Simulation summary

C5 N3 Zr8 [No. 166] was studied in PBEsol, where its elastic constant C33 equals 468.7 GPa, its elastic constant C44 equals 191.5 GPa and its Poisson's ratio (Hill average) equals 0.207.
Within rVV10, In1 Se3 Sn1 [No. 162] is found to have an elastic constant C33 of 34.21 GPa, an elastic constant C44 of 3.06 GPa and a Poisson's ratio (Hill average) of 0.346.
Within PBEsol, Ag2 B1 Rh4 Sc2 [No. 139] is found to have an elastic constant C33 of 264.7 GPa, an elastic constant C44 of 61.55 GPa, a Poisson's ratio (Hill average) of 0.329, a longitudinal speed of sound in a polycrystal of 5.421 km/s, a transverse speed of sound in a polycrystal of 2.739 km/s and an elastic Debye temperature of 374.5 K.
Pd2AuSn4 [R-3m] was studied in PBEsol, where its elastic constant C33 equals 166.5 GPa, its elastic constant C44 equals 31.59 GPa, its Poisson's ratio (Hill average) equals 0.373, its longitudinal speed of sound in a polycrystal equals 3.723 km/s, its transverse speed of sound in a polycrystal equals 1.678 km/s and its elastic Debye temperature equals 202.4 K.
ZrTi6N7 [I4/mmm] was studied in PBEsol, where its elastic constant C33 equals 618.7 GPa, its elastic constant C44 equals 160.0 GPa and its Poisson's ratio (Hill average) equals 0.226.
Al3 Fe1 La3 Si2 [No. 189] was studied in PBEsol, where its elastic constant C33 equals 157.8 GPa, its elastic constant C44 equals 83.01 GPa, its Poisson's ratio (Hill average) equals 0.243, its longitudinal speed of sound in a polycrystal equals 5.228 km/s, its transverse speed of sound in a polycrystal equals 3.047 km/s and its elastic Debye temperature equals 366.0 K.
Within r2SCAN, Mg2 Zn1 Zr2 [No. 139] is found to have an elastic constant C33 of 88.47 GPa, an elastic constant C44 of 57.19 GPa, a Poisson's ratio (Hill average) of 0.286, a longitudinal speed of sound in a polycrystal of 4.956 km/s, a transverse speed of sound in a polycrystal of 2.712 km/s and an elastic Debye temperature of 328.4 K.
AgCuF6 [R-3] was studied in r2SCAN, where its elastic constant C33 equals 92.48 GPa, its elastic constant C44 equals 51.20 GPa, its largest spin moment on one atom equals 1.069 μB, its Poisson's ratio (Hill average) equals 0.148, its longitudinal speed of sound in a polycrystal equals 3.866 km/s and its transverse speed of sound in a polycrystal equals 2.485 km/s.
Within r2SCAN, Al1 Hf2 [No. 194] is found to have an elastic constant C33 of 225.1 GPa, an elastic constant C44 of 71.65 GPa, a Poisson's ratio (Hill average) of 0.263, a longitudinal speed of sound in a polycrystal of 4.382 km/s, a transverse speed of sound in a polycrystal of 2.485 km/s and an elastic Debye temperature of 304.5 K.
Within PBEsol, Ga2SiS [I-42d] is found to have an elastic constant C33 of 102.8 GPa, an elastic constant C44 of 47.14 GPa, a Poisson's ratio (Hill average) of 0.266, a longitudinal speed of sound in a polycrystal of 5.466 km/s, a transverse speed of sound in a polycrystal of 3.086 km/s and an elastic Debye temperature of 368.6 K.
Within HSE06, Au2CuSn [R3m] is found to have an elastic constant C33 of 131.0 GPa, an elastic constant C44 of 5.13 GPa and a Poisson's ratio (Hill average) of 0.448.
Within r2SCAN, Pt2 Rh1 Ti3 [No. 123] is found to have an elastic constant C33 of 335.6 GPa, an elastic constant C44 of 78.50 GPa, a Poisson's ratio (Hill average) of 0.350, a longitudinal speed of sound in a polycrystal of 5.082 km/s, a transverse speed of sound in a polycrystal of 2.439 km/s and an elastic Debye temperature of 330.3 K.
Within PBEsol, Be1 C1 N2 [No. 119] is found to have an elastic constant C33 of 462.6 GPa, an elastic constant C44 of 8.49 GPa and a Poisson's ratio (Hill average) of 0.366.
Within r2SCAN, Ag8 Ba1 Sr1 Zn2 [No. 187] is found to have an elastic constant C33 of 112.3 GPa, an elastic constant C44 of 20.88 GPa, an energy of mixing from SrAg4Zn and BaAg4Zn in the P-6m2 structure of 0.283 meV/atom, a Poisson's ratio (Hill average) of 0.341, a longitudinal speed of sound in a polycrystal of 3.526 km/s and a transverse speed of sound in a polycrystal of 1.732 km/s.
Within PBEsol+D3(BJ), Pt1 S3 Se3 Sn2 [No. 156] (remark: doubtful: it relaxed to a cell whose proportions differ from the given one's by over 8%) is found to have an elastic constant C33 of 47.82 GPa, an elastic constant C44 of 20.17 GPa and a Poisson's ratio (Hill average) of 0.285.
Within PBEsol, Ge2 Mg1 Sr1 Zn2 [No. 164] is found to have an elastic constant C33 of 59.17 GPa, an elastic constant C44 of 31.52 GPa, a Poisson's ratio (Hill average) of 0.280, a longitudinal speed of sound in a polycrystal of 4.205 km/s, a transverse speed of sound in a polycrystal of 2.324 km/s and an elastic Debye temperature of 283.2 K.
Within r2SCAN, Cs3InBr4 [I4/mmm] is found to have an elastic constant C33 of 32.14 GPa, an elastic constant C44 of 2.53 GPa, a Poisson's ratio (Hill average) of 0.327, a longitudinal speed of sound in a polycrystal of 2.334 km/s, a transverse speed of sound in a polycrystal of 1.183 km/s and an elastic Debye temperature of 110.3 K.
Within PBEsol, La1 Mg1 Ni2 P2 [No. 164] is found to have an elastic constant C33 of 138.7 GPa, an elastic constant C44 of 70.40 GPa, a Poisson's ratio (Hill average) of 0.284, a longitudinal speed of sound in a polycrystal of 5.840 km/s, a transverse speed of sound in a polycrystal of 3.205 km/s and an elastic Debye temperature of 425.9 K.
Al2 Mo1 Ni9 [No. 123] was studied in PBEsol, where its elastic constant C33 equals 296.1 GPa, its elastic constant C44 equals 149.1 GPa and its Poisson's ratio (Hill average) equals 0.292.
Ga4 Mo2 Zr1 [No. 139] was studied in PBEsol, where its elastic constant C33 equals 320.6 GPa, its elastic constant C44 equals 49.52 GPa, its highest zone-centre vibration of the computed cell equals 307.4 cm⁻¹, its Poisson's ratio (Hill average) equals 0.296, its longitudinal speed of sound in a polycrystal equals 5.649 km/s and its transverse speed of sound in a polycrystal equals 3.039 km/s.
Within PBEsol, In2 Mg1 Sc3 [No. 123] is found to have an elastic constant C33 of 81.98 GPa, an elastic constant C44 of 66.35 GPa and a Poisson's ratio (Hill average) of 0.298.
Ag1 Y4 [No. 139] was studied in PBEsol, where its elastic constant C33 equals 66.07 GPa, its elastic constant C44 equals 38.20 GPa, its Poisson's ratio (Hill average) equals 0.264, its longitudinal speed of sound in a polycrystal equals 3.902 km/s, its transverse speed of sound in a polycrystal equals 2.211 km/s and its elastic Debye temperature equals 241.5 K.
As2 La1 Pd7 [No. 139] was studied in PBEsol, where its elastic constant C33 equals 200.6 GPa, its elastic constant C44 equals 41.86 GPa, its Poisson's ratio (Hill average) equals 0.383, its longitudinal speed of sound in a polycrystal equals 4.375 km/s, its transverse speed of sound in a polycrystal equals 1.903 km/s and its elastic Debye temperature equals 248.5 K.
Within PBEsol, Nb1 W8 [No. 139] is found to have an elastic constant C33 of 529.6 GPa, an elastic constant C44 of 136.3 GPa, a Poisson's ratio (Hill average) of 0.293, a longitudinal speed of sound in a polycrystal of 5.257 km/s, a transverse speed of sound in a polycrystal of 2.844 km/s and an elastic Debye temperature of 376.1 K.
Within PBEsol, Ir1 O4 Ti1 [No. 109] is found to have an elastic constant C33 of 334.7 GPa, an elastic constant C44 of 102.4 GPa, a Poisson's ratio (Hill average) of 0.351, a longitudinal speed of sound in a polycrystal of 6.835 km/s, a transverse speed of sound in a polycrystal of 3.276 km/s and an elastic Debye temperature of 500.7 K.
Within PBEsol, C1 N4 Y5 [No. 166] is found to have an elastic constant C33 of 308.2 GPa, an elastic constant C44 of 114.7 GPa, a Poisson's ratio (Hill average) of 0.223, a longitudinal speed of sound in a polycrystal of 7.287 km/s, a transverse speed of sound in a polycrystal of 4.352 km/s and an elastic Debye temperature of 586.2 K.
Al1 Ge1 N2 Ti4 [No. 187] was studied in PBEsol, where its elastic constant C33 equals 316.9 GPa, its elastic constant C44 equals 136.7 GPa, its Poisson's ratio (Hill average) equals 0.229, its longitudinal speed of sound in a polycrystal equals 7.926 km/s, its transverse speed of sound in a polycrystal equals 4.700 km/s and its elastic Debye temperature equals 665.0 K.
In2 Ir1 Mg4 Pd1 [No. 187] was studied in PBEsol, where its elastic constant C33 equals 130.1 GPa, its elastic constant C44 equals 23.35 GPa, its Poisson's ratio (Hill average) equals 0.349, its longitudinal speed of sound in a polycrystal equals 4.270 km/s, its transverse speed of sound in a polycrystal equals 2.058 km/s and its elastic Debye temperature equals 256.9 K.
Cs3 Gd4 Rb1 Se8 [No. 166] was studied in PBEsol, where its elastic constant C33 equals 71.05 GPa, its elastic constant C44 equals 23.17 GPa, its highest zone-centre vibration of the computed cell equals 165.7 cm⁻¹, its largest spin moment on one atom equals 6.941 μB, its energy of mixing from RbGdSe2 and CsGdSe2 in the R-3m structure equals 3.372 meV/atom and its Poisson's ratio (Hill average) equals 0.255.
Au1 La1 Pt1 Si2 [No. 129] was studied in PBEsol, where its elastic constant C33 equals 223.8 GPa, its elastic constant C44 equals 78.32 GPa, its Poisson's ratio (Hill average) equals 0.302, its longitudinal speed of sound in a polycrystal equals 4.664 km/s, its transverse speed of sound in a polycrystal equals 2.482 km/s and its elastic Debye temperature equals 312.2 K.
Ni8 W1 [No. 139] was studied in PBEsol, where its elastic constant C33 equals 328.3 GPa, its elastic constant C44 equals 147.1 GPa, its Poisson's ratio (Hill average) equals 0.318, its longitudinal speed of sound in a polycrystal equals 5.876 km/s, its transverse speed of sound in a polycrystal equals 3.037 km/s and its elastic Debye temperature equals 457.2 K.
WCo5Al4 [P4/mmm] was studied in PBEsol, where its elastic constant C33 equals 323.2 GPa, its elastic constant C44 equals 165.9 GPa, its Poisson's ratio (Hill average) equals 0.247, its longitudinal speed of sound in a polycrystal equals 6.800 km/s, its transverse speed of sound in a polycrystal equals 3.940 km/s and its elastic Debye temperature equals 576.9 K.